RaBi2O6 (space group P-31m) was studied in r2SCAN+D3(BJ), where its calculated band gap Eg equals 1.8 eV.
Within DFT (r2SCAN), Ag2ScF5 (space group Immm) (on the lattice of Ag2AlF5) (remark: without LO-TO splitting) is found to have a maximum zone-center phonon frequency (no LO-TO splitting) of 867 cm-1.
Within MACE-MPA-0 (machine-learned potential), RbAlO2 (space group I-42d) is found to have a softest optical mode frequency at q = 0 (negative if unstable) of 62.02 cm-1.
Within DFT-PBEsol, MgRh5 (space group No. 189) ((0001) plane strained biaxially by +1%) is found to have an average DOS within approximately ±0.2 eV of the Fermi level of 1.226 states/eV per atom, a strain-induced change in total energy of 3.338 meV/atom and a half-trace of the in-plane stress tensor (compression negative) of 3.879 GPa.
Within DFT (r2SCAN), Sc3LaAl8 (space group No. 156) is found to have an average DOS within approximately ±0.4 eV of the Fermi level of 0.562 states/eV per atom.
Cu2NiSnO4 (space group No. 10) was studied in TM (remark: doubtful: it includes the strain energy of another functional's geometry), where its formation energy from the elements equals -1.0 eV atom⁻¹.
BaPdPt2O6 (space group No. 65) was studied in DFT-PBEsol, where its softest optical mode frequency at q = 0 (negative if unstable) equals 73.25 cm-1.
HfAuCd2 (space group No. 216) was studied in DFT (r2SCAN), where its volume per atom equals 19 A^3/atom.
Within BLYP, SnSi6C (space group No. 111) ((001) plane strained biaxially by -2.4%) is found to have a strain-induced change in total energy of 11.51 meV/atom and a half-trace of the in-plane stress tensor (compression negative) of -4.047 GPa.
WCo2 (space group No. 227) was studied in r2SCAN+rVV10, where its formation energy from the elements equals 0.1 eV atom⁻¹.
Within DFT-PBEsol, InAl5P4As2 (space group No. 156) is found to have a K0 of 78 GPa.
Within hybrid DFT (HSE06), MgLa2Y (space group No. 99) ((001) plane strained biaxially by +0.8%) (remark: without LO-TO splitting) is found to have a maximum zone-center phonon frequency (no LO-TO splitting) of 213 cm-1.